Computed values

According to r2SCAN, the (101̄0) facet of intermetallic Ti₂TaCu₆ (P6/mmm) (12.6 Å thick) has a surface energy per unit area of 2.4 J/m^2.
According to r2SCAN, the (0001) facet of rhombohedral europium oxyfluoride (6.4 Å thick) has an IP of 6.1 eV.
According to HSE06, intermetallic HfGaAl₂ (Fmmm) has an average DOS within approximately ±0.4 eV of the Fermi level of 0.240 states/eV per atom.
According to PBEsol, intermetallic WRh₄Pt₄ (I4/mmm) (remark: without LO-TO splitting) has a maximum zone-center phonon frequency (no LO-TO splitting) of 214 cm⁻¹.
According to optB88-vdW, thallium indium zirconium bromide (TlInZrBr₆) (R3) has a cell volume per atom of 32 Å³/atom.
At the vdW-DF-cx level, the (100) facet of intermetallic Ti₂Ru (I4/mmm) (6.1 Å thick) (remark: doubtful: it includes the strain energy of another functional's geometry) shows a surface energy per unit area of 3.0 J/m^2.
According to LDA, a neutral native H interstitial in Rb₂H₂SeO₂Cl₄ (Cmc2₁) (44-site supercell) has a total spin moment m_s of the cell of 1 μB and a largest single-site spin moment (m_max) of 0.487 μB.
According to PBEsol, a thin (001)-oriented layer of yttrium platinum silicide (Y₂PtSi) (film thickness ~7 Å, plane indexed on the ordered lattice, Lu replacing the outermost Y atoms) has a WF of 2.9 eV.
At the r2SCAN level, Ir2Ni5Ga (Fmmm) (remark: without LO-TO splitting) shows a maximum zone-center phonon frequency (no LO-TO splitting) of 260 cm⁻¹.
At the LDA level, a neutral Sn vacancy defect (site 1 of 6) in ordered Sn₀.₆Ge₀.₄ (Cm) (30-site supercell) shows an average DOS within approximately ±0.4 eV of the Fermi level of 0.284 states/eV per atom.
At the r2SCAN+SOC level, the (112̄0) facet of barium palladium phosphide (BaPdP) (P6̄m2) (10.4 Å thick) shows a theoretical bandgap of 0.0 eV.
At the r2SCAN+SOC level, the (100) surface of HfNb2B4 (Immm) (7.9 Å film) shows a surface energy per unit area of 3.4 J/m^2.
At the rVV10 level, GeTe2 (P-3m1) shows a cell volume per atom of 29 Å³/atom.
At the HSE06 level, the (100) facet of intermetallic Au₃Ag₅ (I4̄m2) (6.1 Å thick) shows a theoretical bandgap of 0.0 eV.
At the HSE06 level, a Ga-for-Al substitution (next to 3 Al, 8 Ru and 3 Ti) in intermetallic Ti₂Ru₄PtAl₃ (Cm) (1 out of 9) shows an average DOS within approximately ±0.4 eV of the Fermi level of 0.265 states/eV per atom.
At the optB88-vdW level, barium lanthanum telluride (BaLaTe₂) (R3m) shows an average DOS within approximately ±0.4 eV of the Fermi level of 0.544 states/eV per atom.
According to r2SCAN+SOC, a Se-for-As substitution (site 2 of 3) in In₅AlN₃As₃ (Cm) (1 out of 9) has an average DOS within approximately ±0.4 eV of the Fermi level of 0.087 states/eV per atom.
At the r2SCAN+D3(BJ) level, the (0001) surface of Li2ZnSi (P63/mmc) (12.2 Å film) shows an average DOS within approximately ±0.2 eV of the Fermi level of 0.084 states/eV per atom.
At the LDA level, a Ca-for-Mg substitution in intermetallic Mg₂In₉Sn (P4/mmm) (1 out of 4) (remark: doubtful: it includes the strain energy of another functional's geometry) shows a ΔE_sub of -1.2 eV.
According to LDA, zirconium ruthenium iodide (ZrRuI₆) (P31m) has a theoretical largest spacing between adjacent energy levels near the Fermi level of 0.926 eV and a theoretical energy separation between the highest filled and lowest empty states of 0.926 eV.
According to r2SCAN, a neutral Zn vacancy defect (6-fold site) in intermetallic MgCu₆Zn₆ (P6/mmm) (39-site supercell) has an average nearest-neighbor outward relaxation at the defect site of -0.058 Å and a displacement d_max of the most displaced host atom of 0.320 Å.
According to HSE06+BSE, LuScV2O8 (I-4) (remark: doubtful) has a binding energy of the lowest zero-momentum exciton of 0.957 eV, a lowest optically allowed excitonic transition energy of 3.574 eV and a RI at 589 nm (incl. excitons) of 2.350.
According to r2SCAN, the (110) surface of Ni2Ge3O8 (C2/m) (14.6 Å film) has an E_vac − E_CBM of 4.8 eV.
According to SevenNet-l3i5 (machine-learned potential), a Cl-for-S substitution (6-fold site) in La₃NOS₂ (C2/m) (1 out of 8) has a ΔE_sub of -0.2 eV.
At the HISS level, the (0001) facet of intermetallic Pd₃In (P6₃/mmc) (15.9 Å thick) shows a WF of 4.7 eV.
At the PBEsol level, a Ti-for-Ta substitution in intermetallic TaAu₄ (C2/m) (1 out of 6) shows an average DOS within approximately ±0.4 eV of the Fermi level of 0.680 states/eV per atom.
At the HSE06 level, the (101̄1) facet of intermetallic Pt₂Au₃ (R3̄m) (4.9 Å thick) shows a theoretical bandgap of 0.0 eV.
According to HISS, the (110) facet of intermetallic PtNi₄ (I4/m) (8.0 Å thick) (remark: doubtful: it includes the strain energy of another functional's geometry) has a surface energy per unit area of 1.3 J/m^2.
According to LDA, a Hf-for-Ti substitution (6-fold site) in Ti₄C₃Bi (P6₃/mmc) (Hf doping level: 12.5%) has an average DOS within approximately ±0.4 eV of the Fermi level of 0.498 states/eV per atom.
At the HSE06 level, Y2Ga4ScAlN8 (Amm2) shows a Sc–neighbour distance averaged over the 4 closest atoms of 2.066 Å.
According to PBEsol, the (112̄0) facet of barium vanadium ruthenium oxide (BaVRuO₆) (P312) (10.2 Å thick) (remark: not the ground state) has a surface energy per unit area of 0.2 J/m^2.
According to PBEsol, the (110) facet of tantalum titanium vanadium carbide (Ta₃TiVC₅) (I4mm) (4.4 Å thick) has a surface energy per unit area of 2.0 J/m^2.